RhCoNiAl₃ (space group Immm) / LDA (remark: doubtful: it includes the strain energy of another functional's geometry) / E_form -0.8 eV/atom
vanadium disulfide (space group P3̄m1), freestanding sheet, thickness of 3 layers / LDA (VWN) / average DOS within approximately ±0.2 eV of the Fermi level 0.676 states/eV per atom
Zr₂TiSe₆ (space group C2/m), La_Zr, 1 out of 6 / vdW-DF-cx / average DOS within approximately ±0.4 eV of the Fermi level 0.254 states/eV per atom
AlBP₂ (space group Imm2) / LDA (remark: doubtful: it includes the strain energy of another functional's geometry) / E_form 0.0 eV/atom
Ga₂AlAs₃ (space group Cm) / GFN1-xTB (tight binding) / mean atomic volume 23 Å³ per atom
AuAg (space group R-3m), (10-11) surface, 5.0 Å film / PBEsol / work function Φ 5.1 eV
PtPdSe₄ (space group P2₁/c), Cu_Pd, 1 out of 4 / rev-vdW-DF2 / lattice constant a 5.856 Å / unit cell dimension b 5.949 Å / relative variation of the volume per atom -3.722 %
ordered Sn₀.₅Ge₀.₅Se (space group Pmn2₁), Cl_Se (next to 3 Ge), 1 out of 16 / rVV10 / lattice constant a 4.076 Å / unit cell dimension b 11.53 Å / unit-cell edge length c 4.562 Å / average bond length at the dopant site (3 nearest neighbors) 2.894 Å / relative variation of the volume per atom -0.599 %
MgZn₂S₂Se (space group P3m1), (112̄0) face, 3.9 Å thin film / PBEsol+D3(BJ) / CBM depth below vacuum 3.2 eV
Ba₄H₃FCl₄ (space group I4̄2m) / PBE+D3(BJ) (remark: doubtful: it includes the strain energy of another functional's geometry) / mixing energy relative to BaFCl and BaHCl in the P4/nmm structure 0.111 meV atom⁻¹
ScAgGe (space group P31m), neutral Scᵢ, 27-atom supercell, elemental reference states / r²SCAN (remark: doubtful: a label or description may not fit the structure that was computed) / formation enthalpy 3.1 eV
ordered Hf₀.₅Zr₀.₅O₂ (space group Pmmn), (010) face, 7.1 Å thin film / PBE / ionisation energy 5.8 eV
WC-type vanadium mononitride (space group P6̄m2), (112̄0) face, 4.1 Å thin film / PET-OMAD-S (machine-learned potential) / E_surf 3.3 J/m²
TaPO5 (space group C2/c), As substituting for P, 1 in 4 / r²SCAN (remark: doubtful) / substitution energy E_sub 4.3 eV
Au₉Cd₃SnPb₂ (space group R3) / PBEsol / crystal density 13.79 g/cm3 / average nearest-neighbour interatomic distance 2.782 Å / lattice constant a 7.976 Å / unit-cell edge length c 17.34 Å / average nearest-neighbor distance around Pb (CN = 11) 3.131 Å / average nearest-neighbor distance around Sn (CN = 11) 3.094 Å
Pd₃Pt₂NiSiGe₂ (space group Pm) / LDA / average DOS within approximately ±0.4 eV of the Fermi level 0.261 states/eV per atom
ordered Mg₀.₅Cd₀.₅Cu₂SiSe₄ (space group Pm) / MS2 (remark: doubtful: it includes the strain energy of another functional's geometry) / mixing energy relative to MgCu₂SiSe₄ and CdCu₂SiSe₄ in the Pmn21 structure 0.084 meV atom⁻¹
Co4HfZrGe4 (space group Cmmm) / PBEsol / average DOS within approximately ±0.4 eV of the Fermi level 0.690 states/eV per atom
ScGe2SbS5 (space group P3m1), sheet, 1 layer / LDA / electron effective mass m* 1.44 mₑ
ordered Na₀.₅Li₀.₅Ge₂N₃ (space group Cm) / PET-OMat-S (machine-learned potential) / mixing energy relative to LiGe₂N₃ and NaGe₂N₃ in the Cmc21 structure 10.16 meV atom⁻¹
TiIn (space group P-6m2), (11-20) surface, 9.3 Å film / PBE / magnetization M 0.0 μB/atom
Ga₃P₂As (space group I4̄m2), neutral V_P, 30-atom supercell / r²SCAN / largest single-site spin moment (m_max) 0.061 Bohr magnetons
PtAu (space group P4/mmm) / PBE (remark: doubtful: it includes the strain energy of another functional's geometry) / enthalpy of mixing ΔH_mix with respect to pure Fm3̄m platinum and Fm3̄m gold 77.98 meV atom⁻¹
Cu₂ReBr₆ (space group R3̄), freestanding sheet, number of layers: 1 / rev-vdW-DF2 / largest single-site spin moment (m_max) 2.172 Bohr magnetons
WSSe (space group Cm), freestanding sheet, number of layers: 1 / MACE-MPA-0+D3(BJ) (machine-learned potential) / cleavage energy 0.5 J/m²
RuIr (space group P4/mmm), (110) face, 5.7 Å thin film / r²SCAN / average DOS within approximately ±0.2 eV of the Fermi level 1.388 states/eV per atom
rutile titania (space group P4₂/mnm), (110) face, 6.5 Å thin film / r²SCANh / CBM depth below vacuum 4.7 eV [experiment: TiO2 (rutile, P42/mnm): electron affinity 4 eV (single crystal, derived from Au barrier height, assuming effective mass 9 m0, Au Schottky barrier)]
AlB₅N₆ (space group Cm) / PET-OMAD-S (machine-learned potential) (remark: doubtful: it includes the strain energy of another functional's geometry) / E_form -1.1 eV/atom
LiZn₃ (space group P6₃/mmc), (0001) face, 4.4 Å thin film / LDA (remark: doubtful: it includes the strain energy of another functional's geometry) / E_surf 1.0 J/m²
MoSeTe (space group R3m) / r²SCAN+D3(BJ) / mean atomic volume 23 Å³ per atom
digallium triselenide, thin film exposing the (010) face, around 12 angstroms thick, outermost selenium swapped out for sulfur / PBE0@PBE / calculated energy band gap 2.9 eV
NbOBrI (space group C2), freestanding sheet, number of layers: 1 / PBE+D3(BJ) / E_form -1.6 eV/atom